Calculated properties

crystal  symmetry  method  optical reflectivity R at 450 nm [%]  optical reflectivity R at 550 nm [%]  optical reflectivity R at 633 nm [%]  optical reflectivity R at 650 nm [%]
Mg8Au2In  C2/m  DFT-r2SCAN  79  81  81  81